formula & symmetry & method & result & lab value \\
\hline
trigonal MgAl2Sb2Se4 & P-3m1 & optB86b-vdW & net magnetic moment μ 0.0 μB per atom & - \\
La2SeI & R-3m & PBEsol & logarithmic average phonon frequency ω_log 7.4 meV; λL (clean limit) 58 nm; ξ_clean 490 nm; Fermi-surface variation of the superconducting energy gap Δ 80 %; λ⟨ω²⟩ 56 meV² & - \\
orthorhombic TaMn2B4 & Immm & r2SCAN & transport spin polarization -13 %; smallest unscreened plasma frequency for any polarisation direction 3.78 eV; largest principal plasma frequency 4.35 eV; product of bulk resistivity and electron mean free path 15.7 10⁻¹⁶ Ω m²; ρλ along the best axis 12.8 10⁻¹⁶ Ω m²; ρλ along the worst axis 17.9 10⁻¹⁶ Ω m² & - \\
tetragonal AcOBr & P4/nmm & r2SCAN & static relative permittivity 13 & - \\
KPdH2 & Cmcm & r2SCAN & enthalpy of formation 0.0 eV/atom & - \\
LaSBr & Pmn21 & PBE & static relative permittivity 14 & - \\
tetragonal MgPd2Sn2 & P-4m2 & r2SCAN & net magnetic moment μ 0.0 μB per atom & - \\
tetragonal LiNb2B2 & P4/mbm & r2SCAN & average volume per atom 11 Å3/atom & - \\
tetragonal Pt5GeP & P4/mmm & r2SCAN & enthalpy of formation -0.3 eV/atom & - \\
hexagonal Ba2Ga2I & P63/mmc & r2SCAN+rVV10 & transport spin polarisation Pt (negative for minority spin) 0.0 %; Fermi velocity (RMS average) 3.83 10⁵ m/s; smallest unscreened plasma frequency for any polarisation direction 1.13 eV; product of bulk resistivity and electron mean free path 46.6 10⁻¹⁶ Ω m²; ρλ along the best axis 34.5 10⁻¹⁶ Ω m²; ρλ along the worst axis 156.2 10⁻¹⁶ Ω m² & - \\
tetragonal SrTiN2 & P4/nmm & DD-r2SCANH with spin-orbit coupling & excess of the smallest direct bandgap over the fundamental bandgap at the DD-r2SCANH level 0.00 eV & - \\
orthorhombic Hf5SbTe4 & Amm2 & LDA & enthalpy of formation -0.7 eV/atom & - \\
monoclinic HgCdO2 & C2/m & r2SCAN & high-frequency dielectric constant 5.33 & - \\
orthorhombic Y3Ir4Zn7 & Immm & r2SCAN & D_calc 10.06 g/cm^3; crystal binding energy relative to isolated atoms 4.17 eV/atom; DOS at EF 0.537 per eV per atom & - \\
tetragonal Hf2GaSbPo2 & P-4m2 & r2SCAN+rVV10 & calculated band gap 0.0 eV & - \\
cubic RaSbO3 & Fm-3m & r2SCAN+rVV10 & average volume per atom 16 Å3/atom & - \\
cubic ZrCoBi & F-43m & r2SCAN+rVV10 & effective mass of electrons 1.37 m_0 & - \\
rhombohedral Ge3Te2I2 & R-3m & r2SCAN+rVV10 & D_calc 5.72 g/cm^3; crystal binding energy relative to isolated atoms 3.00 eV/atom & - \\
monoclinic BaPbO2 & C2/m & r2SCAN+rVV10 & enthalpy of formation -2.1 eV/atom & - \\
orthorhombic SbSI & Pnma & HSE06+D3 & calculated band gap 2.2 eV & optical gap 1.95 eV (paraelectric, 300 K, optical absorption edge) \\
Lu5Si3 & P63/mcm & r2SCAN & transport spin polarisation Pt (negative for minority spin) 0.0 %; smallest unscreened plasma frequency for any polarisation direction 2.07 eV; largest principal plasma frequency 2.13 eV; product of bulk resistivity and electron mean free path 36.1 10⁻¹⁶ Ω m²; ρλ along the best axis 31.0 10⁻¹⁶ Ω m²; ρλ along the worst axis 39.4 10⁻¹⁶ Ω m² & - \\
rhombohedral SrSn2As2 & R-3m & r2SCAN & net magnetic moment μ 0.0 μB per atom & - \\
LiCe2HO3 & Immm & derived from r2SCAN and from harmonic phonons (PBEsol) & CV per unit volume at 298 K from PBEsol harmonic phonons 2.59 MJ/(m³·K) & - \\
Rb2C6H & P-3m1 & r2SCAN+rVV10 & average volume per atom 16 Å3/atom & - \\
hexagonal NbSi2P4H & P63/mmc & r2SCAN & high-frequency dielectric constant 10.69 & - \\
cubic Sc2NiGa & Fm-3m & r2SCAN & average volume per atom 17 Å3/atom & - \\
trigonal HF·H2O & P3 & a switching path (energies and Berry phases in r2SCAN+rVV10) & theoretical polarization switching field 17.3 MV/cm & - \\
Al2CF2 & P-3m1 & r2SCAN+D4 & energy relative to competing phases 284 meV atom⁻¹ & - \\
Hg2SO4 & Cmme & r2SCAN+rVV10 & net magnetic moment μ 0.0 μB per atom & - \\
rocksaline MgWN2 & - & HSE06 & calculated band gap 1.6 eV & - \\
NaCuS & Pnma & r2SCAN+rVV10 with independent particles and HSE06's gap & high-frequency dielectric constant ε∞ in the independent-particle approximation 4.51; polarization-dependent absorption edge shift 1.24 eV; theoretical maximum solar cell efficiency for a film 500 nm thick 6.4 %; optical absorption coefficient α at 589 nm 0.00 per μm & - \\
BaSrCu4O4 & I-4m2 & r2SCAN with independent particles and HSE06's gap, at 589 nm & double refraction at 589 nm (if that is longer than the direct-gap wavelength) 0.058; n at 589 nm (for ħω < direct Eg) 2.36 & - \\